First-principles data

At the PBEsol level, Mn₂Ru₄SbAs [P4/mmm, no. 123] shows a density of 10.60 g cm⁻³, a nearest-neighbor distance averaged over all atoms of 2.602 Å, an avg. distance from Sb to its 8 NNs of 2.672 Å and an avg. distance from As to its 8 NNs of 2.579 Å.